PBEsol gives arsenic-site lead (Pb_{As}) (5-fold site) in LaAs5 in P2_1/m, no. 11 (substitution level 1/30) a substitution energy of 0.6 eV.

r2SCAN-L gives tin-site bismuth (Bi_{Sn}) in SrAg2SnS3Se in P1, no. 1 (substitution level 1/4) (remark: doubtful: it includes the strain energy of another functional's geometry) a substitution energy of 1.3 eV.

r2SCAN+rVV10 predicts that manganese-site iron (Fe_{Mn}) in Mn2GeBr6 in C2/m, no. 12 (substitution level 1/8) has a substitution energy of 1.6 eV.

HSE06+D3(BJ) gives sulfur-site iodine (I_{S}) (3-fold site) in Bi3S4 in R-3m, no. 166 (substitution level 1/16) a substitution energy of 0.5 eV.

r2SCAN+SOC predicts that silicon-site phosphorus (P_{Si}) (next to 2 C) in Si4C in I4_1/amd, no. 141 (substitution level 1/40) (remark: doubtful: it includes the strain energy of another functional's geometry) has a substitution energy of 0.7 eV.

PET-MAD-S 1.6 (machine-learned potential) gives Nb substituting for Zr in ScZrBi in I4/mmm (1 in 10) a substitution energy of 0.5 eV.

MACE-MPA-0 (machine-learned potential) gives germanium-site aluminum (Al_{Ge}) (site 5 of 7) in Ge7C5 in Cm, no. 8 (substitution level 1/21) (remark: doubtful: it relaxed to a cell whose proportions differ from the given one's by over 8%) a substitution energy of -0.9 eV.

rev-vdW-DF2 predicts that Sn substituting for Ti (site 3 of 4) in HfTi4C2N3 in R3m (1 in 16) (remark: doubtful: it includes the strain energy of another functional's geometry) has a substitution energy of 7.1 eV.

r2SCAN gives germanium-site arsenic (As_{Ge}) in Ca3PdAl3Ge2 in P31m, no. 157 (substitution level 1/6) a substitution energy of -1.2 eV.

PBEsol predicts that germanium-site gallium (Ga_{Ge}) in K3GeSe3 in C2/m, no. 12 (substitution level 1/4) has a substitution energy of 0.2 eV.

HSE06 predicts that C substituting for Ge (site 2 of 3) in Sn3Si4Ge7 in R3 (1 in 14) has a substitution energy of 2.3 eV.

r2SCAN+rVV10+SOC gives Sb substituting for Se in NiCo2Se4 in I41/amd (1 in 16) (remark: doubtful: it includes the strain energy of another functional's geometry) a substitution energy of 1.0 eV.

HSE06 gives platinum-site cadmium (Cd_{Pt}) in Cr3Si-type V3Pt (substitution level 1/8) a substitution energy of 3.4 eV.

PBEsol gives niobium-site zinc (Zn_{Nb}) (site 3 of 3) in BaNb7O9 in P4/mmm, no. 123 (substitution level 1/14) a substitution energy of 2.6 eV.

optPBE-vdW predicts that indium-site tin (Sn_{In}) (site 1 of 2) in HfTiNi2Cu2In2 in P-4m2, no. 115 (substitution level 1/8) (remark: doubtful: it includes the strain energy of another functional's geometry) has a substitution energy of -0.3 eV.

r2SCAN gives tin-site lead (Pb_{Sn}) (next to 3 Ni and 3 Pd) in PdAuNiSn2 in P3m1, no. 156 (substitution level 1/12) a substitution energy of 0.7 eV.

SevenNet-0 (machine-learned potential) gives barium-site lanthanum (La_{Ba}) in BaCu in R-3m, no. 166 (substitution level 1/14) a substitution energy of 0.2 eV.

PET-OMat-S (machine-learned potential) predicts that aluminum-site silicon (Si_{Al}) (next to 12 Al) in NiAl7 in Fm-3m, no. 225 (substitution level 1/28) has a substitution energy of 0.2 eV.

PET-OMat-S (machine-learned potential) predicts that I substituting for Te in VSiTe in P4/nmm (1 in 8) (remark: doubtful: it includes the strain energy of another functional's geometry) has a substitution energy of 0.4 eV.

r2SCAN gives germanium-site silicon (Si_{Ge}) in Ta2Ge in Pnma, no. 62 (substitution level 1/8) a substitution energy of -0.6 eV.

SCAN+rVV10 gives palladium-site platinum (Pt_{Pd}) in SrMgPdSi2 in I-4m2, no. 119 (substitution level 1/5) (remark: doubtful: it includes the strain energy of another functional's geometry) a substitution energy of -0.7 eV.

MACE-MPA-0 (machine-learned potential) predicts that Se substituting for P in Cr6AlP in Pm-3 (1 in 4) has a substitution energy of 2.6 eV.

PBEsol predicts that N substituting for Te in rock-salt SnTe in Fm-3m (1 in 16) has a substitution energy of 2.3 eV.

PET-MAD-S 1.6 (machine-learned potential) predicts that indium-site cadmium (Cd_{In}) in InGa3N2Sb2 in C2, no. 5 (substitution level 1/4) has a substitution energy of 0.3 eV.

HSE06 predicts that C substituting for Ge (site 5 of 5) in Sn3Ge5Si4 in Cm (1 in 15) (remark: doubtful) has a substitution energy of 2.3 eV.

PBEsol predicts that Pb substituting for Bi in Cs2LiBiCl6 in Fm-3m (1 in 4) has a substitution energy of 0.9 eV.

r2SCAN+SOC gives platinum-site palladium (Pd_{Pt}) (9-fold site) in HfPt2NiSi4 in Pm, no. 6 (substitution level 1/8) (remark: doubtful: it includes the strain energy of another functional's geometry) a substitution energy of 0.4 eV.

r2SCAN predicts that strontium-site potassium (K_{Sr}) (14-fold site) in Sr5Bi3 in P6_3/mcm, no. 193 (substitution level 1/20) (remark: doubtful: a missing or small moment may come from starting with too little spin, or none) has a substitution energy of 0.6 eV.

PET-OMat-S (machine-learned potential) gives Mn substituting for Ti in L12 TiCo3 in Pm-3m (1 in 8) a substitution energy of 1.2 eV.

PET-OMAD-S (machine-learned potential) predicts that Pb substituting for Mg in BaMgCu2 in R-3m (1 in 8) has a substitution energy of -0.2 eV.

MACE-MPA-0 (machine-learned potential) predicts that barium-site lutetium (Lu_{Ba}) (site 1 of 2) in barium titanium oxide in C222_1, no. 20 (substitution level 1/6) has a substitution energy of -0.1 eV.

SevenNet-0+D3(BJ) (machine-learned potential) predicts that silver-site manganese (Mn_{Ag}) (2-fold site) in silver antimony sulfide in P-1, no. 2 (substitution level 1/8) (remark: doubtful: it relaxed to a cell whose proportions differ from the given one's by over 8%) has a substitution energy of -0.8 eV.